Computed values

We ran DFT-PBEsol on BCu2In2 (Immm) and found that its cell volume per atom is 14.9 Å³ per atom.